At the DFT (r2SCAN) level, Cu_{Si} in Ni3Mn2Si in P63/mmc (site fraction 1/6) shows a density of states N(E) averaged over approximately E_F ± 0.4 eV of 0.500 states/eV per atom, a near-E_F spin polarization of -16.94 %, a total magnetization of the cell of 52.97 μ_B and a largest local spin magnetic moment μ_spin of 3.975 μ_B.
At the vdW-DF3-opt2 level, neutral Au_{Ge} in Au3SrGe in C2/m (30-atom supercell) shows a density of states N(E) averaged over approximately E_F ± 0.4 eV of 0.349 states/eV per atom.
At the hybrid DFT (HSE06) level, Al8Mn4Y in I4/mmm shows a density of states N(E) averaged over approximately E_F ± 0.4 eV of 0.326 states/eV per atom.
At the DFT (r2SCAN) level, Zn_{Ga} in AuCu3-type Ga3Sc (site fraction 1/24) shows a density of states N(E) averaged over approximately E_F ± 0.4 eV of 0.315 states/eV per atom.
At the hybrid DFT (HSE06) level, In substituting for Cu (site 3 of 3) in η2-AlCu in C2/m (1 in 15) shows a density of states N(E) averaged over approximately E_F ± 0.4 eV of 0.198 states/eV per atom.
According to DFT-PBEsol, B_{C} (next to 3 Hf and 3 Zr) in Zr2Hf2C3 in P-1 (site fraction 1/12) has a density of states N(E) averaged over approximately E_F ± 0.4 eV of 0.343 states/eV per atom.
According to DFT (r2SCAN), a neutral In vacancy (site 1 of 2) in CaIn6Ga in P4/mmm (32-atom cell) has a density of states N(E) averaged over approximately E_F ± 0.4 eV of 0.446 states/eV per atom.
According to DFT (r2SCAN), Na substituting for W in W2C in P-31m (1 in 18) has a density of states N(E) averaged over approximately E_F ± 0.4 eV of 0.440 states/eV per atom.